First-principles data

BeCo2Si [Fm-3m], (110)-oriented surface, 7.5 Å thick film by AM05 (remark: doubtful: it includes the strain energy of another functional's geometry) → surface energy γ 2.7 J/m2
In3NAs2 [P3m1], (11-20)-oriented surface, 6.0 Å thick film by GGA-PBE (remark: doubtful: it includes the strain energy of another functional's geometry) → surface energy γ 0.3 J/m2
TiSi [Cmmm], (010)-oriented surface, 6.3 Å thick film by vdW-DF-cx (remark: doubtful: it includes the strain energy of another functional's geometry) → surface energy γ 1.5 J/m2
Ag [Fm-3m], (001) surface, 4.0 Å film by EAM (force field) → surface energy γ 1.0 J/m2; vs experiment: Ag (Fm-3m): mean surface energy = 1.14 J/m² (crystal-vapour)
GdScO3 [Pnma], (001) surface, 5.4 Å film by r²SCAN (remark: doubtful: it includes the strain energy of another functional's geometry) → surface energy γ 1.5 J/m2
t-HfO2, (101)-oriented surface, 11.9 Å thick film by MACE-MPA-0 (machine-learned potential) → surface energy γ 1.0 J/m2
TiTaSi4 [P21/m], (010)-oriented surface, 7.1 Å thick film by RPBE (remark: doubtful: it includes the strain energy of another functional's geometry) → surface energy γ 1.3 J/m2
Ga5P2As3 [Imm2], (100) surface, 3.9 Å film by DFT-LDA (remark: doubtful: it includes the strain energy of another functional's geometry) → surface energy γ 0.7 J/m2
ZnCdO2 [P4/mmm], (110) surface, 6.8 Å film by r²SCAN → surface energy γ 0.6 J/m2
MnFe2Co2 [C2/m], (001)-oriented surface, 13.3 Å thick film by MEAM (force field) → surface energy γ 2.2 J/m2
GeSiO4 [I41md], (110)-oriented surface, 6.5 Å thick film by GGA-PBEsol → surface energy γ 1.1 J/m2
MgSiO3 [R3c], (11-20)-oriented surface, 4.8 Å thick film by r²SCAN → surface energy γ 1.3 J/m2
Zr2TiNbN4 [C2/m], (010)-oriented surface, 6.3 Å thick film by GGA-PBE → surface energy γ 2.5 J/m2
NiAl3 [R-3m], (11-20) surface, 8.6 Å film by GGA-PBEsol → surface energy γ 1.5 J/m2
MnNi2Al [Fm-3m], (110)-oriented surface, 8.1 Å thick film by CHGNet 0.3.0 (machine-learned potential) → surface energy γ 1.1 J/m2
wurtzite AlAs [P63mc], (10-10)-oriented surface, 13.9 Å thick film by revPBE (remark: doubtful: it includes the strain energy of another functional's geometry) → surface energy γ 0.6 J/m2
HfZrO4 [Pc], (010)-oriented surface, 5.0 Å thick film by BLYP (remark: doubtful: it includes the strain energy of another functional's geometry) → surface energy γ 1.5 J/m2
WC-type TaC [P-6m2], (11-20) surface, 7.6 Å film by GGA-PBEsol → surface energy γ 2.8 J/m2; vs experiment: TaC (phase not stated): mean surface energy = 1.29 J/m² (1373 K)
Ti5C2N3 [C2/m], (100) surface, 13.1 Å film by GGA-PBEsol (remark: doubtful: it includes the strain energy of another functional's geometry) → surface energy γ 4.3 J/m2
Bi2O2Te [I4/mmm], (101)-oriented surface, 11.4 Å thick film by PBE+D4 (remark: doubtful: it includes the strain energy of another functional's geometry) → surface energy γ 0.7 J/m2
AgTcO4 [I41/a], (001)-oriented surface, 11.1 Å thick film by GGA-PBE → surface energy γ 0.1 J/m2
NaPb [P4/mmm], (110)-oriented surface, 11.9 Å thick film by MACE-MPA-0 (machine-learned potential) → surface energy γ 0.3 J/m2
InGa3AlAs5 [Imm2], (010)-oriented surface, 8.1 Å thick film by PET-MAD-S 1.6 (machine-learned potential) → surface energy γ 0.7 J/m2
TiWC [P3m1], (11-20)-oriented surface, 6.0 Å thick film by GGA-PBEsol → surface energy γ 3.7 J/m2